Computed values

formula; space group; system; functional; remark; result
diamond-cubic Ge; Fd-3m; interstitial Ge, at the measured lattice, charge +1, spin 1/2, about Cs symmetry, nucleus: Ge with 6 Ge at 2.47 to 2.88 Å, part of the defect, 2.49 Å from the atom with the most spin; PBEsol on HSE06 geometries; this charge is never the stable one; spin density integrated over the atom's Voronoi cell 0.043 electrons
amorphous InGaZnO4 cooled from the melt at 3 K/ps; -; O atom (bonded to 1 In and 2 Ga at 1.87 to 2.23 Å), defect-free, melt-quenched sample 7; r2SCAN with semicore states; "such values missed their lab check; a learned potential made the glass"; C_Q(¹⁷O) 6.29 MHz
AlCl3 adsorbate on non-crystalline Ta2O5 with an areal density of 4.7 OH groups per nm²; -; non-dissociative adsorption, θ = 0.79 nm⁻²; r2SCAN+rVV10; "not checked against measurements; partly dissociated, with a bond stretched by over 18%; one small patch, and a learned potential made the glass; counts from the monomer, though the vapour can be largely dimers; the surface is metastable, as it has a lower form"; energy of adsorption, negative when adsorption is favorable -2.63 eV
BN; F-43m; S on N's site, charge +1, no free-carrier scattering, 1e20 defects/cm³; r2SCAN + T-matrix and Boltzmann transport; "this method missed its lab check on dopants that give free carriers; the defect's scattering is probably a little low"; "defect contribution to the mean phonon scattering rate at 3 THz 0.059 ns⁻¹; defect contribution to the mean phonon scattering rate at 4 THz 0.20 ns⁻¹; defect contribution to the mean phonon scattering rate at 6 THz 1.2 ns⁻¹; defect contribution to the mean phonon scattering rate at 8 THz 5.1 ns⁻¹; defect contribution to the mean phonon scattering rate at 12 THz 94 ns⁻¹; defect contribution to the mean phonon scattering rate at 16 THz 100 ns⁻¹"
In2O3 in the Ia-3 structure with 1.56% substitution of In by Sn (4.8×10²⁰ cm⁻³); -; dopants: neutral and periodic, site neighbors: 6 O, lattice: undoped r2SCAN, site symmetry: -3, SOC: off; LAK on r2SCAN geometries; "not checked against measurements; another form is close in energy, and other methods may prefer it"; "Fermi-surface band velocity as a fraction of the undoped band's, corrected for folding by the dopant superlattice 1; spectral weight of the band crossing EF after unfolding 99 %; fraction of the band's weight on tin at the Fermi surface 1.4 %; pre-doping band weight on the replaced atom at EF 1.0 %"
CHCHCHCCH* → CHCCHCHC* + H* on the Si-terminated NbSi2(10-12) surface; -; -; harmonic transition-state theory on rev-vdW-DF2; this method missed its lab check on barriers; "base-10 logarithm of the forward reaction rate constant in s⁻¹ at 200 °C 5.6; base-10 logarithm of the forward reaction rate constant in s⁻¹ at 300 °C 6.9; base-10 logarithm of the forward reaction rate constant in s⁻¹ at 400 °C 7.9; log10 of the backward rate constant in site⁻¹ s⁻¹ at 300 °C and unit coverages 6.4"
tetragonal (P42/nmc) Hf0.5Zr0.5O2 with Sr on 3.12% of the cation sites and compensating vacancies on 1.56% of the O sites; -; clamped to the polar phase's (111) plane at 0% biaxial strain, in its own lowest orientation, one quasi-random Zr16Hf15SrO63 cell; DFT (r2SCAN); "not checked against measurements; the tetragonal cell is distorted, and is tetragonal only on average"; "shortest lattice parameter of the pseudocubic cell 5.101 Å; intermediate pseudocubic lattice parameter 5.105 Å; longest pseudocubic lattice constant 5.225 Å"
α-cristobalite SiO2 (101) with silanol number αOH = 4.9 nm⁻² (single silanols); -; "C atom (in C10H25HfN2O; bonded to 3 H and N; C-N 1.44 Å) of the adsorbed product of the step O-Hf(NEtMe)3* + tBuOH → O-Hf(NEtMe)2(OtBu)* + HNEtMe (earlier: Hf(NEtMe)4 binds at O-H and loses NEtMe as HNEtMe), adsorbed at an areal density of 0.61/nm²"; r2SCAN on r2SCAN+rVV10 geometries; the product may have lower forms; "initial-state Bader charge of C (no core hole) 0.42 e; final-state Bader charge of C, including the core-hole charge -0.73 e; Bader electron gain ΔN of the adsorbate in response to core ionization (overestimates the transferred charge) 0.09"
gas-phase reaction SnMe3(CH2tBu) → SnMe3 + CH2tBu; -; -; PBE0-D3(BJ); -; "r(Sn-C), leaving ligand, reactant geometry 2.166 Å; Wiberg-Mayer bond order to the leaving group (total) 0.86; reciprocal of the compliance constant of the bond that breaks 198 N/m; Q_Bader(L), L = leaving ligand, reactant geometry -0.38 e; De (frozen fragment geometries) 318 kJ mol⁻¹"
gaseous cyclo[CH2CH2CH2CHCH]; -; -; PBE0-D3(BJ); -; "μ 0.25 D; ε_HOMO -6.83 eV; calculated energy gap between the HOMO and LUMO 6.71 eV; zero-point energy, E_ZPE 307.3 kJ mol⁻¹; S⦵ at 298 K 289 J/(mol K)"
gaseous InH(OiPr); -; name: hydrido(isopropoxo)indium; binary-encounter-Bethe (BEB) theory on Hartree-Fock orbitals with an ωB97M-V threshold; not checked against measurements; "total EI cross section (50 eV) 12.8 Å²; total EI cross section (70 eV) 13.8 Å²; total EI cross section (100 eV) 13.6 Å²; total EI cross section (200 eV) 11.1 Å²; total EI cross section (500 eV) 6.76 Å²; total EI cross section (1000 eV) 4.17 Å²"
180° domain boundary on (11-20) in wurtzite Al0.792Sc0.208N; -; armchair inversion domain wall, one random 240-site supercell; r2SCAN+rVV10; -; "a_single-domain 3.198 Å; unit-cell edge c of a single domain 5.010 Å"
the aqueous equilibrium [Hf(C2O4)(OH)2(H2O)3] ⇌ [Hf(C2O4)(OH)3(H2O)]⁻ + H2O + H⁺; -; ligand, in any protonation state: oxalate; ωB97M-V/SMD//B3LYP-D4 with 12 explicit outer waters; "this method missed its lab check; the method's mean absolute error on like measurements is 1.6 log units"; "ionisation constant pKa at 25 °C 7.1; standard Gibbs free energy change for the reaction at 25 °C 40.5 kJ mol⁻¹"
amorphous HfO2; -; one N2 molecule, at one cell's lowest site, centred 1.96 Å from the nearest atom of the undisturbed glass, closest contact N to O 2.23 Å, at rest; r2SCAN+rVV10; "a learned potential made the glass; for the intact gas, which may also react with the glass"; "highest harmonic normal-mode frequency of the gas species with the glass network fixed 2470 1/cm; ω_harm of the guest (2nd highest mode, fixed host) 440 1/cm; 3rd highest guest harmonic frequency in the frozen-host approximation 380 1/cm; 4th highest harmonic frequency of the guest (host atoms fixed) 340 1/cm; 5th highest harmonic frequency of the guest (host atoms fixed) 270 1/cm; 6th highest harmonic frequency of the guest (host atoms fixed) 220 1/cm"
ScCo2Si2; I4/mmm; r2SCAN structure; HSE06 + Boltzmann transport with a constant mean free path; the same calculation in r2SCAN missed its lab check; "apparent carrier concentration from the magnitude of the mean Hall coefficient at 295 K 2.65 ×10²² cm⁻³; ratio of Hall mobility to mean free path (in nm) at 295 K 1.58 cm2/V·s"
gaseous Zr(NEt2)4; -; name: tetrakis(diethylamido)zirconium; binary-encounter-Bethe (BEB) theory on Hartree-Fock orbitals with an ωB97M-V threshold; "not checked against measurements; Hartree-Fock's electronic state may differ from DFT's"; "total EI cross section (8 eV) 0.206 Å²; total EI cross section (10 eV) 1.06 Å²; total EI cross section (12 eV) 2.47 Å²; total EI cross section (15 eV) 6.73 Å²; total EI cross section (20 eV) 18.5 Å²; total EI cross section (30 eV) 36.5 Å²"
ReAl6; Cmcm; (010)-oriented single crystal, current in the (010) plane at 90° to [100], completely diffuse boundary scattering at the surfaces; r2SCAN + a Boltzmann size-effect model; "not checked against measurements; its bulk resistivity comes from a calculation that missed its lab check"; "resistivity at 295 K for a film thickness of 5 nm 69.7 μΩ-cm; resistivity at 295 K for a film thickness of 10 nm 55.6 μΩ-cm; resistivity at 295 K for a film thickness of 20 nm 48.3 μΩ-cm"
reaction Ir(EtCp)(cod)(g) + 9/4 (CH3)3CNH2(g) → Ir(s) + 87/8 C2H4(g) + 9/4 HCN(g); -; cod: 1,5-cyclooctadiene; CCSD(T) with measured sublimation enthalpies; -; enthalpy change of the reaction at 298 K 10.36 eV
gas-phase reaction SiH(CH3)3 → Si(CH3)2 + CH4; -; -; r2SCAN+rVV10//PBE0-D3(BJ); not checked against measurements; enthalpy change for the reaction at 298 K 236.9 kJ mol⁻¹
one added water molecule (whole or as two hydroxyls) in amorphous In-Zn oxide (In:Zn = 5:1); -; at a site beside a void where it rests at charge 0 as two hydroxyls, with O bonded to In at 2.17 Å, In at 2.30 Å, In at 2.34 Å, and O bonded to In at 2.17 Å, In at 2.32 Å, In at 2.58 Å; DD-PBE0; "a learned potential made the glass; not checked against measurements, and a related check on crystals missed; one site in one model"; ΔE(molecule → 2 OH) -0.30 eV
zinc-blende InAs; F-43m; interstitial Si, charge +2, no free-carrier scattering, 1e20 defects/cm³; HSE06 (partly with r2SCAN force constants) + T-matrix and Boltzmann transport; "the same calculation in r2SCAN missed its lab check on dopants that give free carriers; the defect's scattering is probably a little low"; "lattice thermal conductivity at room temperature with a boundary scattering length of 20 nm 2.55 W m-1 K-1; lattice thermal conductivity at room temperature with a boundary scattering length of 100 nm 5.07 W m-1 K-1; lattice thermal conductivity at room temperature with a boundary scattering length of 1000 nm 10.7 W m-1 K-1"
gaseous Al(AsH3)⁻; -; triplet, anion of: (arsine)aluminium; ωB97M-V//ωB97X-D3(BJ); the singlet is spin-contaminated, so the true gap is probably about twice this; S–T gap E_singlet − E_triplet (without ZPVE) 0.18 eV
reactant-side complex (gas-phase ligand exchange, MoBr4 + SiH2Cl2 → MoBr3Cl + SiH2BrCl); -; spin multiplicity 3; ωB97X-D3(BJ); -; "r(Si–Br) for the bond made in the reaction 3.63 Å; MBO of the Si–Br bond that forms in the reaction 0.00"
gas-phase protolysis Ir(Me-amd)(CO)2 + N2H4 → Ir(NH2NH)(CO)2 + HMe-amd; -; HMe-amd: N,N'-dimethylacetamidine, Me-amd: N,N'-dimethylacetamidinate; ωB97M-V//ωB97X-D3(BJ); -; "transmission coefficient κ (Eckart tunneling, highest TS, 100 °C) 1; transmission coefficient κ (Eckart tunneling, highest TS, 200 °C) 1; transmission coefficient κ (Eckart tunneling, highest TS, 300 °C) 1; transmission coefficient κ (Eckart tunneling, highest TS, 400 °C) 1"